TiMo₃Se₂Te₆ (P3m1), Vac_Se× defect (next to 3 Ti), 36-site supercell, all Δμ = 0 relative to the elemental phases by r2SCAN+SOC (remark: doubtful: it includes the strain energy of another functional's geometry) -> E_f 1.12 eV